When orthorhombic ZrCuSi (001) (Pnma) (d_slab = 7.2 Å) is calculated with DFT (r2SCAN), the computed band gap is 0.00 eV.
We ran PET-MAD-S 1.6 (machine-learned potential) on a neutral gallium-site vacancy (site 2 of 2) in rhombohedral Mg₃Ga (R-3m) (32-atom cell, Mg-rich growth conditions) and found that its formation energy is 1.09 eV.
We ran DFT-LDA on orthorhombic Zr₂TaVGe₂ (Immm) and found that its density of states within about 0.4 eV of the Fermi level is 0.567 states/eV per atom.
When a neutral beryllium-on-silver antisite defect in tetragonal BeAgVO₄ (I-4) (35-site supercell, all Δμ = 0 relative to the elemental phases) is calculated with DFT (r2SCAN), the formation energy is -0.72 eV.
When Nb2Mn3Pt (R-3m) is calculated with DFT (r2SCAN), the lattice constant a is 4.732 Å and the lattice constant c is 12.82 Å.
We ran DFT (r2SCAN) on Se substituting for Cl in Ag2ClF2 (Fddd) (1 in 6) and found that its substitution energy is 1.27 eV.
We ran DFT (r2SCAN) on a neutral niobium-site vacancy in tetragonal Ta₂Nb (I4/mmm) (27-atom supercell) and found that its density of states within about 0.4 eV of the Fermi level is 1.266 states/eV per atom.
We ran HISS on an isolated sheet of monoclinic Mo₅S₇SeTe₂ (Cm) (2-layer slab) and found that its computed band gap is 1.60 eV.
When orthorhombic LaRhGe₂ (001) (Cmcm) (d_slab = 6.5 Å) is calculated with hybrid DFT (HSE06), the density of states within about 0.2 eV of the Fermi level is 0.402 states/eV per atom.
When the (010) surface of RuRh2Pt6 (C2/m) (5.8 Å film) is calculated with hybrid DFT (HSE06), the density of states within about 0.2 eV of the Fermi level is 1.066 states/eV per atom.
We ran PET-MAD-S 1.6 (machine-learned potential) on a neutral cadmium-site vacancy (site 1 of 5) in monoclinic Cd₅ZnS₃Se₃ (Pm) (24-site supercell, all Δμ = 0 relative to the elemental phases) and found that its formation energy is 3.87 eV.
We ran hybrid DFT (HSE06) on oxygen on the nitrogen site (site 2 of 2) in orthorhombic B₅N₄P (Imm2) (1 in every 20 substituted) and found that its computed widest gap near the Fermi level is 1.047 eV and its computed gap between filled and empty levels is 0.000 eV.
We ran WC on monoclinic KScTi₂O₆ (001) (C2/c) (d_slab = 8.8 Å) and found that its ionization energy is 5.67 eV.
When bismuth on the niobium site in cubic K₂NbSnO₆ (Fm-3m) (1 in every 4 substituted) is calculated with DFT (r2SCAN), the density of states within about 0.4 eV of the Fermi level is 0.498 states/eV per atom.
We ran TM on Hf substituting for Sc (next to 4 Au and 4 Cu) in Sc3Au2Cu (P-3m1) (5.56% Hf) and found that its density of states within about 0.4 eV of the Fermi level is 0.810 states/eV per atom.
We ran hybrid DFT (HSE06) on hexagonal LiBa₂CuP₂ (11-20) (P-6m2) (d_slab = 10.7 Å) and found that its surface energy is 0.74 J/m2.
When tetragonal ZrFe₄Si₂ (100) (P4₂/mnm) (d_slab = 3.4 Å) is calculated with DFT (PBEsol), the density of states within about 0.2 eV of the Fermi level is 0.760 states/eV per atom, the spin polarisation near the Fermi level is -25.50 % and the largest spin moment on one atom is 2.484 μB.
We ran DFT-LDA on triclinic Mg₉LaGa₃ (P-1) and found that its density of states within about 0.4 eV of the Fermi level is 0.371 states/eV per atom.
When orthorhombic HfCoGe (100) (Pnma) (d_slab = 16.0 Å) is calculated with TM, the work function is 4.73 eV.
When an isolated sheet of rhombohedral Na₂UI₆ (R-3) (1L) is calculated with rVV10, the net magnetic moment is 0.22 μB/atom.
When rhombohedral BaAuZnIn (R3m) is calculated with optPBE-vdW, the density of states within about 0.2 eV of the Fermi level is 0.755 states/eV per atom and the mean Fermi velocity is 3.885 10⁵ m/s.
We ran DFT (PBEsol) on Ge substituting for Sn in Sc4Au3Sn (R-3m) (1 in 4) and found that its density of states within about 0.4 eV of the Fermi level is 0.848 states/eV per atom.
When Ba2IrNiZn6 (R-3m) is calculated with hybrid DFT (HSE06), the density of states within about 0.2 eV of the Fermi level is 0.217 states/eV per atom.
When a neutral selenium-site vacancy in monoclinic CuIn₂S₂Se₂ (C2) (35-site supercell, all Δμ = 0 relative to the elemental phases) is calculated with BEEF-vdW (remark: doubtful: it includes the strain energy of another functional's geometry), the formation energy is 0.82 eV.
When a neutral Ir vacancy in TiV2Ir (F-43m) (32-atom cell) is calculated with DFT (r2SCAN) (remark: doubtful), the spin polarisation near the Fermi level is -47.74 % and the largest spin moment on one atom is 2.076 μB.
We ran MACE-MPA-0 (machine-learned potential) on monoclinic CaCu₂Au₂Al₈ (C2/m) and found that its formation energy is -0.30 eV/atom.
We ran DFT (PBEsol) on tetragonal MnFe₃Se₄ (P-42m) and found that its lattice constant a is 5.330 Å and its lattice constant c is 5.297 Å.
We ran DFT (PBEsol) on a neutral interstitial oxygen atom in tetragonal Nb₂Pd₉Zn (P4/mmm) (24-site supercell, all Δμ = 0 relative to the elemental phases) and found that its formation energy is -0.29 eV.
When the (001) surface of ZrInSn (Cmcm) (8.3 Å film) is calculated with v2-sregTM, the work function is 4.13 eV.
When Ag4Ni5 (C2/m) is calculated with PET-OMat-S (machine-learned potential), the formation energy is 0.14 eV/atom.
We ran GAM on orthorhombic Zr₅CN₄ (Immm) (remark: doubtful: it includes the strain energy of another functional's geometry) and found that its formation energy is -0.92 eV/atom.
When an isolated sheet of 4Hb-TaS₂ (2-layer slab) is calculated with r2SCAN+D3(BJ), the cleavage energy is 0.53 J/m2.